| compound | space group | system | functional | remark | result |
|---|---|---|---|---|---|
| GeSe2 glass | - | reaction Se-Se + H2S → Se-SH + H-Se of one molecule with one Se-Se bond, reacting bond 2.34 Å long, chosen for a low transition-state energy, attacked atom Se bonded to 1 Se and 1 Ge, leaving atom Se bonded to 1 Se and 1 Ge, angle 102° to the bond | rev-vdW-DF2 on r²SCAN+rVV10 geometries | the same calculation in r2SCAN+rVV10 missed its lab check on reaction energies; a learned potential made the glass | ΔrE relative to the infinitely separated molecule and glass, negative if exoergic 0.64 eV |
| second transition state in the aqueous cleavage of the Si-O bond of Si(OSi(OH)3)2(OH)-OSi(OH)3 (a cluster model of SiO2) by H3PO4 | - | 3 further explicit waters, etchant at 1 mol/L, associative path; at this point: H transfer | ωB97M-V/SMD//B3LYP-D4 | - | Wiberg bond order (WBO) of the silicon–oxygen bond to the leaving group 0.44; intrinsic atomic orbital (IAO) charge on the Si center 1.89 e; IAO charge on the leaving O -0.92 e |
| 2H-tungsten disulfide | P63/mmc | H_i–Ta_W center, 2H polytype, at the measured lattice, charge 0, C2v symmetry, local vibrational mode: the highest of 4 | RPBE | - | vibrational frequency in the harmonic approximation 1618 cm-1 |
| clean Pt(111) | - | ordered monolayer of the carboxylic acid C12H25NO2 (R-COOH → RCOO* + ½ H2, R = 11-aminoundecyl), coverage 3.75 molecules nm⁻², 1 per surface cell | optB88-vdW on rev-vdW-DF2 geometries | this kind of calculation missed its lab check; such changes were mostly too negative; noisy by about 0.05 eV | overlayer-induced change in work function ΔW -2.81 eV |
| O vacancy near the interface of Al2O3 on SiO2 on Si(001) | - | 2.6 Å into amorphous SiO2 from interface 4, the lower (001) face of Si against SiO2, site bonded to 2 Si | HISS | one site in one model; shallow levels aren't counted; the defect moves or rebonds away from this site | equilibrium trap charge state with EF at Ev of Si 2 e; defect charge state with the Fermi level at the Si conduction band edge 0.00 e |
| parallel bilayer of GaSe-type AlSe on GaSe sliding from AbbA BccB to AbbA CaaC stacking | - | stacking notation starts at the bottom, capitals mark anions, common in-plane lattice imposed on the layers | r²SCAN+rVV10 | not checked against measurements | lattice const. 3.746 Å; biaxial strain in the GaSe layer -0.13 %; biaxial strain of the GaSe-type AlSe layer 0.13 %; electrostatic potential step change (top − bottom, in vacuum) 14.9 mV; switchable 2D polarization (half the absolute change in out-of-plane dipole moment per unit area) 0.066 pC/m; interlayer binding energy (in AbbA CaaC stacking) 14.42 meV/Å² |
| substitutional In on the Al site near the amorphous Al2O3/bixbyite In2O3(001) interface | - | 5.7 Å from interface 1 in a-Al2O3, coordinated by 6 O | DFT-r2SCAN | one site in one model; shallow levels aren't counted | charge state q of lowest formation energy for EF from VBM to CBM of bixbyite In2O3 0.00 e |
| α-cristobalite SiO2(101) with 4.9 single silanols per nm² | - | band of the O-H stretch of OH bonded to Ge (one mode per cell) at the reacting site before the step Ge-O-H* + Hf(NMe2)4 → Ge-O-Hf(NMe2)3* + HNMe2 (earlier: GeCl4 binds at O-H and loses Cl as HCl, then H2O replaces the grafted group's Cl with OH, releasing HCl (three times)), 1.6 nm² cell | r²SCAN+rVV10 | not checked against measurements | out-of-plane IR intensity per cell 62 km/mol |
| gas-phase reaction W(CO)5(NMe3) → W(CO)5 + NMe3 | - | - | ωB97M-V//PBE0-D3(BJ) | this method missed its lab check | ΔG_rxn at 500 K and 1 bar 63 kJ mol⁻¹; ΔG_rxn at 700 K and 1 bar 29 kJ mol⁻¹ |
| the gas-phase dissociative electron attachment e⁻ + AlMe2(hmds) → AlMe2 + hmds⁻ | - | hmds: bis(trimethylsilyl)amido | ωB97M-V//ωB97X-D3(BJ) | not checked against measurements | Eth (thermochemical, 0 K) 2.37 eV |
| baddeleyite (zirconium dioxide) | - | vanadium replacing Zr, charge -2, spin 3/2, about C1 symmetry, nucleus: O with 2 Zr at 2.00 to 2.03 Å and 1 V at 2.09 Å, 2.09 Å from the atom with the most spin | DD-PBE0 on HSE06 geometries | - | ¹⁷O A_iso 1.60 MHz; anisotropic part b of the ¹⁷O hyperfine interaction (A∥ = a_iso + 2b) 0.52 MHz; ¹⁷O quadrupolar coupling constant CQ -0.53 MHz; net unpaired spin inside the atomic Voronoi polyhedron 0.033 electrons |
| perovskite BaTiO3 with 1 In_Ti and 1 Nb_Ti substitutions in 8 formula units | - | lowest-energy config. found, zero-stress cell, s.g. Cm, pc axes a ≤ b ≤ c, monodomain, const. strain, 0 K | r²SCAN+rVV10 with PBEsol's Born charges and ε∞ | this method missed its lab check; the field probably drives it into or near another form; the cell is polar, so this may be a frozen ferroelectric's response | b-axis relative permittivity between −1 and +1 MV/cm 86.5; polarization change ΔP along b under a field of 1 MV/cm applied in the stiffer sense 4.20 μC cm⁻²; stored energy density at 1 MV/cm along the b axis for the stiffer field polarity 1.94 J/cm³; change in polarization on applying 1 MV/cm along the softer of the ±b directions 10.94 μC cm⁻²; charged energy density for a b-axis field of 1 MV/cm with the dielectrically softer polarity 5.60 J/cm³ |
| amorphous Ga-Zn oxide (Ga:Zn = 5:1) | - | O atom (neighbours Ga at 1.85 Å (which has 5 O), Ga at 1.90 Å (3 O), Zn at 1.97 Å (5 O); 3.24 Å from the defect) at an O vacancy (charge 0; the missing O was bonded to 3 Ga; nearest metals Ga at 1.5 Å, Ga at 1.7 Å, Ga at 2.9 Å, Ga at 3.0 Å and Zn at 3.5 Å) | r²SCAN with a full core hole | such values missed their lab check; a learned potential made the glass | change in oxygen K-edge X-ray absorption onset energy from that of the same atom without the defect -0.33 eV; ΔE_centroid (O K-edge XAS, relative to the same atom without the defect) 0.15 eV |
| dissociation of adsorbed Si2H6 into 2 SiH3* on Si-terminated NiSi2(111) precovered with 1.7 PF3 nm⁻² | - | lateral cell area: 1.15 nm² | harmonic transition-state theory on optB88-vdW//rev-vdW-DF2 | the same calculation in rev-vdW-DF2 missed its lab check on clean surfaces' barriers; only an estimate, as no saddle converged | log10 of the forward rate constant in s⁻¹ at 200 °C 2.7; log10 of the forward rate constant in s⁻¹ at 300 °C 4.2; log10 of the forward rate constant in s⁻¹ at 400 °C 5.3; log10 of the reactive sticking coefficient at 300 °C, neglecting site blocking by the layer -6.4 |
| Si0.5Ge0.5(100)-(2×1) surface, each dimer atom capped by one Cl | - | etch step Cl(g) → Cl (on its neighbour Si), with none of the surface's bonds parted (the first reaction of Cl• near the Si-Si back bond of (*GeCl)(*Si)2SiCl), near the site: one Si atom starts bonded to Si at 2.35, Ge at 2.38, Ge at 2.40, Ge at 2.40 Å, 1.22 nm² cell | rev-vdW-DF2//r²SCAN+rVV10 | not checked against measurements; one random arrangement of the alloy; without the halogen atom's spin-orbit coupling | binding energy of the reactant on the surface before reaction (negative if bound) -0.44 eV |
| gallium substituting for hafnium near the interface of amorphous HfO2 on amorphous InGaZn4O7 | - | 6.0 Å from interface 2 in a-HfO2, coordinated by 6 O | DFT-HSE06 | one site in one model; this method missed its lab check | isotropic 17O hyperfine splitting constant of the atom bearing the most spin density, in the +2 charge state -51.2 MHz |